| formula | system | functional | remark | reactive adsorption energy from the gas (negative if exothermic) [eV] |
|---|---|---|---|---|
| InMe3 adsorbed on GaN(0001), with H on three in four of the top Ga atoms | coverage 0.95 per nm², reacted: split into InCH3 (on Ga), CH3 (on Ga) and CH4 (with H from the surface, unbound), 2 In-C bonds opened | rev-vdW-DF2//r²SCAN+rVV10 | not checked against measurements; the slab has an unscreened polarization field; other products may be lower | -2.71 |
| MoCl5 on hydroxylated bixbyite Y2O3(111) with 3.1 bridging OH per nm² | coverage 0.52 per nm², reacted: split into MoOCl4 (with O from the surface, on Y) and Cl (on Y), 1 Mo-Cl bond opened | HSE06-D3//r²SCAN+rVV10 | not checked against measurements; other products may be lower | -4.98 |
| CF3 adsorbed on the amorphous Al2O3 surface carrying 7.2 OH per square nanometre | coverage 0.90 per nm², reacted: split into COF2 (with O from the surface, unbound) and F (on Al), 1 C-F bond opened | rev-vdW-DF2//r²SCAN+rVV10 | not checked against measurements; electrons probably enter the slab's conduction band, so it's sensitive to the cell and method; one small patch, and a learned potential made the glass; the surface is metastable, as it has a lower form; other products may be lower | -0.68 |
| H2O2 on hydroxylated wz-ZnO(0001) with 5.6 nm⁻² bridging OH | coverage 0.92 per nm², reacted: split into O2H (on Zn) and H (on O), 1 O-H bond opened | HSE06-D3//r²SCAN+rVV10 | not checked against measurements; the slab has an unscreened polarization field; other products may be lower | -1.69 |
| SiH2I2 on hydroxylated β-Ga2O3(010) carrying 5.8 on-top and 5.8 bridging OH groups per square nanometre | coverage 0.73 per nm², reacted: split into SiH2I (on O) and I (on Ga), 1 I-Si bond opened | rev-vdW-DF2//r²SCAN+rVV10 | not checked against measurements; other products may be lower | -1.69 |
| SiH2Cl2 adsorbed on clean tetragonal W2N(001) (β-Mo2N type) | coverage 0.68 per nm², reacted: split into SiCl (on W), 2 × H (on W) and Cl (on W), 2 Si-H and 1 Si-Cl bonds opened | vdW-DF2 | the same calculation in r2SCAN+rVV10 missed its lab check; the surface is metastable, as it has a lower form; other products may be lower | -3.39 |
| clean monoclinic ZrO2(001) substrate after CF2 adsorption | coverage 0.93 per nm², reacted: split into CF (on O and Zr) and F (on Zr), 1 C-F bond opened | rev-vdW-DF2//r²SCAN+rVV10 | not checked against measurements; the surface is metastable, as it has a lower form; other products may be lower | -4.01 |
| SiMe3(OH) adsorbed on bare monoclinic HfO2(-111) | coverage 0.76 per nm², reacted: split into SiC3H9O (on Hf) and H (on O), 1 O-H bond opened | RPBE-D3//r²SCAN+rVV10 | not checked against measurements; other products may be lower | -1.83 |
| MoO2Cl2 on GaAs(110) with every top Ga capped by one OH and every top As capped by one H | coverage 0.74 per nm², reacted: split into MoO3Cl (with O from the surface, unbound) and Cl (on Ga), 1 Mo-Cl bond opened | ωB97M-V//r²SCAN+rVV10 | not checked against measurements; the surface is metastable, as it has a lower form; other products may be lower | -1.69 |
| SiH2Cl2 adsorbed on a bare RuO2(110) slab | coverage 0.85 per nm², reacted: split into SiHCl (on O and Ru), H (on O) and Cl (on Ru), 1 Si-H and 1 Si-Cl bonds opened | r²SCAN+rVV10 | this method missed its lab check; the slab's magnetism is unchecked; the slab's magnetism is probably much exaggerated; other products may be lower | -4.01 |
| acetic acid adsorbed on bare tetragonal SrTiO3(001), SrO-ended | coverage 0.83 per nm², reacted: split into C2H3O2 (on Sr) and H (on O), 1 O-H bond opened | r²SCAN+rVV10 | the real surface's reconstruction is left out; other products may be lower | -2.62 |
| Sn(NMe2)4 adsorbed on Ge(100)-(2×1), with one OH and one H on each dimer, and every OH on the same side of the row | coverage 0.78 per nm², reacted: SnC8H25N4O (with OH from the surface, on Ge) | RPBE-D3//r²SCAN+rVV10 | not checked against measurements; other products may be lower | -0.99 |